Compound, Space group, measured, Method, Remark, Result
Si2H4Cl3, P1, -, r²SCAN+D4, -, volume 19.2 Å^3/atom
AgHgI3, Cc, -, r²SCAN+rVV10, -, incompressibility 16 GPa
LuAgSe2, P-3m1, -, r²SCAN+rVV10, -, ΔHf -1.35 eV/atom
NaLu3Ni2Ge6, P6/mmm, -, r2SCAN, -, ΔHf -0.56 eV/atom
Si3O4BrCl3, C2, -, DD-r²SCANH with spin-orbit coupling, -, calculated bandgap energy 9.76 eV
PbO, R3m, "PbO (phase not stated): formation enthalpy = -217 kJ/mol, or -1.12 eV/atom (298 K)", optB86b-vdW, -, ΔHf -1.06 eV/atom
Na2AgF4, P2_1/c, -, r2SCAN, the magnetic order is undecided, net magnetization 0.00 μB/atom
NdBi2O4Br, P4/mmm, -, PBE, -, ΔHf -1.92 eV/atom
Li2MnCrS4, Pc, -, PBE, -, ΔHf -0.83 eV/atom
La2OCl4, P21/m, -, r²SCAN+rVV10, -, volume 22.9 Å^3/atom
Lu7Au2Te2, Imm2, -, PBE, -, calculated bandgap energy 0.00 eV
Ag2MnV2O8, P1, -, r²SCAN+U, -, volume 13.2 Å^3/atom